Cu₅Ge (R32), V_Ge⁰, 24-atom cell by DFT-PBEsol -> mean density of states in a window of roughly ±0.4 eV centred on EF 0.306 states/eV per atom
Zr₄CoNi (I422), (100) surface, 12.7 Å film by EAM (force field) -> γ_surf 2.12 J m-2
Hf2CoCu (P4/mmm) by DFT-r2SCAN -> spin polarisation of the electronic states near the Fermi level 14.18 %, maximum spin magnetic moment on a single atom 1.451 μ_B
niobium diselenide (NbSe₂) (P6₃/mmc), N_Se (site 1 of 2), 3.12% N by MGGAC (remark: doubtful: the cells may differ in a second way, such as a distortion that only some of them made, so their differences needn't come from the stated change) -> mean density of states in a window of roughly ±0.4 eV centred on EF 0.542 states/eV per atom
Ba₃LaO₄ (P-1), S_O (next to 4 Ba and 2 La), 1 in 16 by WC -> mean density of states in a window of roughly ±0.4 eV centred on EF 0.230 states/eV per atom
cryolite-type sodium hexafluoroscandate, (001) surface, 12.2 Å film by r2SCAN+D3(BJ) -> γ_surf 0.63 J m-2
Sc₅Ru₄In (P4/mmm), (110) surface, 9.1 Å film by DFT-PBEsol -> mean density of states in a window of roughly ±0.2 eV centred on EF 0.796 states/eV per atom
scandium sesquisulfide (Sc₂S₃) (Fddd), Ta_Sc (site 2 of 2), 12.5% Ta by DFT-HSE06 -> computed largest energy gap near the Fermi level 1.121 eV, computed occupied-unoccupied gap 0.000 eV; vs observed: undoped Sc2S3 (Fddd): band gap = 2.8 eV
Ru₂Co (P-3m1), (0001) surface, 12.6 Å film by DFT-r2SCAN (remark: doubtful) -> WF 5.19 eV
InGaN₂ (Cm), As_N (site 8 of 8), 1 in 16 by r2SCAN+rVV10 -> substitution energy 2.01 eV
Ca₄Sb₂N, (100)-oriented film, about 10 Å thick (on the ordered crystal's own axes), with Sr for the outermost Ca by DFT-HSE06 -> computed bandgap energy 0.00 eV
Hf7TiC6N2 (Cm), B substituting for N (site 2 of 2), 1 in 4 by HSE03 -> mean density of states in a window of roughly ±0.4 eV centred on EF 0.122 states/eV per atom
InGaP₂ (R-3m), V_In⁰, 32-atom cell by r2SCAN+D3(BJ) (remark: doubtful: the moment doesn't fit the electron count, so bands are partly filled on this k-mesh) -> net spin magnetic moment per cell 0.556 μ_B, maximum spin magnetic moment on a single atom 0.068 μ_B
LaRhAsO (P4/nmm) by MACE-MPA-0 (machine-learned potential) -> lowest zone-centre optic mode frequency (negative when imaginary) 58.12 cm⁻¹
W₂P₃ (C2/m), As_P (site 1 of 3), 1 in 18 by r2SCAN+SOC -> mean density of states in a window of roughly ±0.4 eV centred on EF 0.332 states/eV per atom
MgMoN2 (P63/mmc), Bi substituting for Mg, 1 in 8 by DFT-r2SCAN -> unit-cell parameter a 2.955 Å, lattice parameter c 10.69 Å, doped-site bond distance d_avg, averaged over the 6 nearest neighbours 2.313 Å, ΔV_atom/V_atom 4.816 %
Ca2SnS4 (Pbam) by DFT-HSE06 -> average volume per atom 22.8 Å^3/atom
La₂Ni₂Ga (P4/mbm), (100) surface, 3.6 Å film by mBEEF (remark: doubtful) -> mean density of states in a window of roughly ±0.2 eV centred on EF 0.707 states/eV per atom
La2AsSb (P4/mmm), (110) surface, 15.7 Å film by DFT-PBEsol -> WF 3.90 eV
CuGaSnSe₄ (I-4), V_Se⁰, 35-atom cell by DFT-r2SCAN -> mean radial displacement of the defect's first coordination shell (positive outward) -0.048 Å, largest displacement magnitude among host-lattice atoms 0.582 Å
La2Ni4AgGe3 (C222), Ga substituting for Ge (4-fold site), 1 in 9 by DFT-r2SCAN -> unit-cell parameter a 5.955 Å, unit-cell parameter b 5.981 Å, lattice parameter c 9.812 Å, doped-site bond distance d_avg, averaged over the 4 nearest neighbours 2.575 Å, ΔV_atom/V_atom 0.156 %
MnCo₃Al₂ (P4/mmm) by DFT-r2SCAN -> magnetic moment 0.78 μ_B/atom
Pb2SeTe (Pmn21), (100) surface, 11.1 Å film by DFT-HSE06 -> average distance from each atom to its closest neighbor 2.913 Å, film thickness measured between the outermost atomic centers 9.153 Å, shortest interatomic distance 2.713 Å
Ag4ZnIn2 (C2/m) by DFT-PBEsol -> mean density of states in a window of roughly ±0.2 eV centred on EF 0.292 states/eV per atom